Simulation summary

O_i in a stack of amorphous Al2O3 between W(110) electrodes at 6.2 excess O per square nanometre, at interface 2, 1.3 Å away from the last atomic plane of the electrode, 8.8×10¹³ cm⁻² by LAK (remark: one site in one model; only its sign was checked against measurements) → ΔΦ_B,n (> 0 when the effective work function increases) 0.07 eV
orthorhombic (Pca2_1) HfO2(001) ferroelectric capacitor with Zr-terminated ZrN(111) electrodes at zero bias, 8 cation layers thick, rock-salt ZrN strained to match the film, abrupt interfaces, single domain, polarization referenced to cubic fluorite, layers numbered from the interface the polarization points away from by r2SCAN+rVV10 (remark: not checked against measurements; the electrode is strained by up to 6.9%) → Fermi-level density of states of cation layer 7 0.041 per eV per cation, Fermi-level density of states of cation layer 8 0.23 per eV per cation
bare (10-10) face of AlN, surface N atom (bonded to 3 Al, and to B of the adsorbate; level with the adsorbate-free surface's top heavy atom) beside reacted BCl3 (split into BCl2 (on Al and N) and Cl (on Al)), coverage = 1.08/nm2 by PBEsol ΔSCF on r2SCAN+rVV10 geometries (remark: its lab check passed, but had no case like this; other products may be lower) → nitrogen 1s ionisation energy referred to the adsorbate-free surface's vacuum level after calibration against a single measured line 403.03 eV, N 1s BE shift from the substrate signal 1.68 eV
sinoite (Si2N2O), defect pair of a N-on-O antisite defect and an O-on-N antisite defect (N_O–O_N), charge 0, C1 symmetry, local vibrational mode: the highest of 2, an asymmetric Si-N-Si stretch by HSE06 at r2SCAN's lattice (remark: its lab check passed, but had no case like this) → ω_harm 1375 cm⁻¹
decomposition of surface-bound Ru(cyclo-CCHCHCHCH) to adsorbed Ru and adsorbed cyclo-CCHCHCHCH on ruthenium (0001) by rev-vdW-DF2 (remark: this method missed its lab check) → E_TS − E_IS, with the adsorbed reactant as initial state 0.80 eV
(101)-oriented alpha-cristobalite SiO2 with a silanol number of 4.9 OH/nm2 (all single silanols), reaction O-AlCl2* + OH → O-AlCl(OH)* + Cl (ligand's substitution by a radical; following O-H* + AlCl3 → O-AlCl2* + HCl; the grafted Al is bonded to one O and one OH of the surface), A_cell = 1.63 nm² by RPBE//r2SCAN+rVV10 (remark: not checked against measurements; an electron probably moves on adsorption; the surface has already gained unpaired spins) → adsorption energy E_ads of the reactant (negative = exothermic) -0.96 eV
LuSi in Cmcm by r2SCAN + spin-orbit coupling + Boltzmann transport (remark: the same calculation in r2SCAN missed its lab check) → electrical resistivity due to phonon scattering at 295 K, current along a 51.4 micro-ohm cm, electron-phonon resistivity at 295 K along [010] 31.1 micro-ohm cm, ρ_c(295 K), phonon-limited 9.42 micro-ohm cm, phonon-limited electrical resistivity at 295 K, averaged over directions 19.0 micro-ohm cm
amorphous 1:2:1 indium-gallium-zinc oxide, 36 Ga atoms, quenched, defect-free, sample ID 2 by LAK on r2SCAN geometries (remark: such values missed their lab check; a learned potential made the glass) → mean absolute ⁷¹Ga NQCC (C_Q) over all Ga nuclei 15.6 MHz, magnitude of the ⁷¹Ga quadrupole coupling constant C_Q averaged over the 24 atoms with 4 O nearest neighbors 15.3 MHz, magnitude of the ⁷¹Ga quadrupole coupling constant C_Q averaged over the 12 atoms with 5 O nearest neighbors 16.1 MHz
VO(O2)(OH)2⁻ (aq), roughly square pyramidal, singlet, ligand bound by 2 O; ligand, in any protonation state: peroxide by ωB97M-V/SMD//B3LYP-D4 with no outer waters → V charge in Knizia's intrinsic atomic orbital scheme 1.45 e, sum of IAO partial charges over the atoms of the O2 ligand -0.96 e, intrinsic atomic orbital (IAO) partial charge of the oxo ligand -0.61 e, mean IAO charge of the hydroxo ligands -0.44 e, most positive IAO partial charge among the hydrogen atoms 0.404 e
splitting of surface-bound PH into adsorbed hydrogen and phosphorus atoms on Co/Si-terminated CoSi(100) by optB88-vdW//rev-vdW-DF2 (remark: not checked against measurements) → ΔE_r (each adsorbed species calculated separately) -0.09 eV
TiN(100), starting from the clean surface, with 11.2 N per nm² each exchanged for 2 O, 0.71 nm² slab cell by r2SCAN+rVV10 (remark: a rebuilt layer, which a real surface needn't reach) → ⟨q_Bader⟩ before modification, lifted surface Ti bonded to 5 added O 1.84 e, ⟨q_Bader⟩ after modification, lifted surface Ti bonded to 5 added O 2.21 e
MoP in P-6m2, one H atom captured by the Mo monovacancy, H adjacent to 2 Mo by DFT-r2SCAN → H LVM energy (lowest of 3 modes, fixed host) 87 meV, ħω_2 of H in the frozen host (ω_1 ≤ ω_2 ≤ ω_3) 145 meV, highest H vibrational frequency ħω in the rigid-lattice approximation 145 meV
gas-phase dissociation Si(OMe)(OEt) → Si(OEt) + OCH3 by CCSD(T)//ωB97X-D3(BJ) (remark: not checked against measurements) → ΔE_diss(0 K) 4.81 eV
gas-phase ion-pair formation e⁻ + MnMe2 → MnMe⁺ + CH3⁻ + e⁻ by ωB97M-V//ωB97X-D3(BJ) (remark: not checked against measurements) → 0 K thermochemical threshold energy 9.37 eV
reaction Mo(PhMe)2(g) + 6 CH3CH(CH3)OH(g) → Mo(s) + 6 CH3C(CH3)O(g) + 14/3 CH3CHCH2(g) by optB88-vdW//rev-vdW-DF2 (remark: this method missed its lab check, putting depositions too far uphill) → ΔE_rxn (electronic) 2.17 eV, free energy change of the reaction at 200 °C, 1 bar of each gas -2.31 eV, free energy change of the reaction at 300 °C, 1 bar of each gas -3.13 eV, free energy change of the reaction at 400 °C, 1 bar of each gas -3.95 eV
amorphous 3:1:1 indium-gallium-zinc oxide, O atom (bonded to 2 In and 1 Ga; 3.85 Å from the defect) at interstitial H (charge -1; as a hydroxyl; nearest metals In at 2.7 Å, In at 2.7 Å, In at 3.0 Å, In at 3.3 Å and In at 3.5 Å) by DFT-r2SCAN (remark: such values missed their lab check; a learned potential made the glass; it may ionize in a larger cell; metals trap two of the electrons, and in HSE06 such forms are almost never as stable as charge +1) → C_Q(¹⁷O) 3.39 MHz, quadrupole asymmetry parameter η 0.73
lutetium-doped In2O3 (Ia-3) with [Lu_In] = 1.9×10²¹ cm⁻³ (6.25% of that sublattice), neutral dopant in a periodic supercell, site coordinated by 6 O, undoped r2SCAN lattice parameters, site symmetry 2, without SOC by TASK on r2SCAN geometries (remark: not checked against measurements; another form is close in energy, and other methods may prefer it) → doping-induced shift of the lowest sublevel of the split valence band edge -0.093 eV, spectral weight carried by the lowest component of the split valence band maximum 11 %, doping-induced shift of the second-lowest sublevel of the split valence band edge -0.010 eV, spectral weight of the second-lowest sublevel of the split valence band edge 82 %
P21/c Hf0.5Zr0.5O2, in-plane cell vectors of the polar phase's (101) plane scaled by -3% biaxial strain, own orientation of lowest energy, one special quasi-random Hf16Zr16O64 cell by r2SCAN+rVV10 (remark: not checked against measurements; the monoclinic phase is strongly distorted) → shortest edge length of the pseudo-cubic unit cell 4.889 Å, second-longest pseudocubic lattice parameter 5.212 Å, longest edge of the pseudocubic cell 5.471 Å
a-Al2O3 slab with 7.2 surface OH per nm², H2O adsorbed on a full inhibitor layer of acetic acid (bound by AcOH + OH* → C2H3O2* + H2O; 5.4 per nm²), in-plane cell area 1.11 nm² by transition-state theory on ωB97M-V//r2SCAN+rVV10 (remark: r2SCAN+rVV10 missed its lab check on layers' densities and losses; one patch of a glass that a learned potential made; the slab has a lower form) → Arrhenius E_des for intact molecular desorption at 250 °C 0.88 eV, log10 of the first-order rate constant for molecular desorption in s⁻¹ at 150 °C 6.9, log10 of the first-order rate constant for molecular desorption in s⁻¹ at 250 °C 8.9, log10 of the first-order rate constant for molecular desorption in s⁻¹ at 350 °C 10.2, log10 of the first-order rate constant for molecular desorption in s⁻¹ at 450 °C 11.2
(OH + H)/Ge(100)-(2×1) with one pair on every dimer and all pairs oriented alike along the row, band of the symmetric Si-C stretch of CH3 bonded to Si (one mode per cell) at the reacting site after the step O-H* + SiMe3(NMe2) → O-SiMe3* + HNMe2, 1.3 nm² per periodic cell by rev-vdW-DF2 (remark: not checked against measurements; the product may have lower forms) → surface-normal component of the infrared intensity per cell 0.5 km/mol
gas-phase reaction Ti(OtBu)4 + H2 → TiH(OtBu)3 + tBuOH by transition-state theory on ωB97M(2)//PBE0-D3(BJ) (remark: not checked against measurements) → log10 k_eff (s⁻¹) per molecule at 100 Pa co-reactant pressure and 200 °C -13.5, log10 k_eff (s⁻¹) per molecule at 100 Pa co-reactant pressure and 300 °C -10.6, log10 k_eff (s⁻¹) per molecule at 100 Pa co-reactant pressure and 400 °C -8.5
amorphous InGaZnO4 of low density (5.24 g/cm³), Zn atom (bonded to 4 O; 2.16 Å from the defect) at an O vacancy holding one H (charge +1; as H on metal; the missing O was bonded to 2 In and 2 Zn; nearest metals In at 2.0 Å, Zn at 2.2 Å, In at 2.2 Å, Zn at 2.3 Å and Ga at 3.4 Å) by HSE06 on r2SCAN geometries (remark: such values missed their lab check; a learned potential made the glass) → C_Q(⁶⁷Zn) 39.5 MHz
Zn/Ta co-substituted rutile TiO2 (1 Zn and 2 Ta per 8 f.u., each replacing one Ti), stress-free orthorhombic cell (Imm2), most stable ordering examined, axes of the rutile prototype with a ≤ b, constant-strain values for one domain at 0 K by r2SCAN+rVV10 with PBEsol's Born charges and ε∞ (remark: this method missed its lab check; functionals disagree on whether it's polar; the cell is polar, so this may be a frozen ferroelectric's response; undoped rutile TiO2 comes out much too soft) → lowest principal static dielectric constant 142, middle eigenvalue of the static dielectric tensor 163, largest principal zero-frequency dielectric constant 241
reaction Ge(O)H2(g) + e⁻ → Ge(O)H(g) + H⁻(g) by PBE0-D3(BJ)//ωB97X-D3(BJ) (remark: not checked against measurements) → 0 K thermochemical threshold energy 2.19 eV